Computed values

H2SiCO (Cmc21) by hybrid DFT (HSE06) → computed band-gap energy 6.2 eV
4H-silicon carbide (P6_3mc, hexagonal) by HSE06 with spin-orbit coupling → computed band-gap energy 3.1 eV [measured: band gap = 3.23 eV (4H, approximate)]
Al1 Cr1 O7 V1 (P-1, triclinic) by DFT (r2SCAN) → computed band-gap energy 2.5 eV
Ca7Mg10Al16Te40 (R3) by hybrid DFT (HSE06) → computed band-gap energy 2.4 eV
barium metavanadate (BaV2O6) (Pmc2_1, orthorhombic) by G0W0 with spin-orbit coupling → computed band-gap energy 5.2 eV
As2 Ca1 In2 (P6_3/mmc, hexagonal) by hybrid DFT (HSE06) → computed band-gap energy 0.6 eV
Ba8Bi4Rh3IrO20 (P1) by hybrid DFT (HSE06) → computed band-gap energy 1.1 eV
N2 O3 Ti3 (C2/m, monoclinic) by hybrid DFT (HSE06) → computed band-gap energy 2.8 eV
ThVB2 (Pnma) by DFT (r2SCAN) → computed band-gap energy 0.0 eV
Cu1 Li15 Ni4 O32 P8 (P1, triclinic) by r²SCAN+U → computed band-gap energy 1.9 eV
Be2PN3 (Cmc21) by DD-RSH-CAM → computed band-gap energy 7.3 eV
As2 K2 Ni1 Ta1 (P-4m2, tetragonal) by r²SCAN+rVV10 → computed band-gap energy 0.0 eV
B12 Nb11 W1 (Imm2, orthorhombic) by DFT (r2SCAN) → computed band-gap energy 0.0 eV
Ga1 P1 S1 Zn1 (Pmn2_1, orthorhombic) by DD-r²SCANH with spin-orbit coupling → computed band-gap energy 3.0 eV
Cu1 Li1 Ni1 Si1 (F-43m, cubic) by DFT (r2SCAN) → computed band-gap energy 0.0 eV
ScTi3Pt3AuGe4 (Pmm2) by DFT (PBEsol) → computed band-gap energy 0.7 eV
Ir1 Mg3 O16 W4 (P2/c, monoclinic) by r²SCAN+U → computed band-gap energy 0.9 eV
NiNb3F18 (R32) by hybrid DFT (HSE06) → computed band-gap energy 3.3 eV
Al3 Cs1 Sb2 Te2 (P4_2/mmc, tetragonal) by hybrid DFT (HSE06) → computed band-gap energy 1.7 eV
Cu1 Li11 Nb4 O48 Te8 Zr4 (P1, triclinic) by r²SCANh → computed band-gap energy 1.5 eV
Li3MgSiN3 (Pbca) by hybrid DFT (HSE06) → computed band-gap energy 4.2 eV
La2 Sn1 Te1 (R-3m, rhombohedral) by hybrid DFT (HSE06) → computed band-gap energy 0.0 eV
Hf2 Ni1 (I4/mcm, tetragonal) by DFT (r2SCAN) → computed band-gap energy 0.0 eV [measured: band gap = 0 eV (C16, a metal, no gap)]
Hg1 Mg1 Nb1 O6 Tl1 (R3, rhombohedral) by hybrid DFT (HSE06) → computed band-gap energy 2.6 eV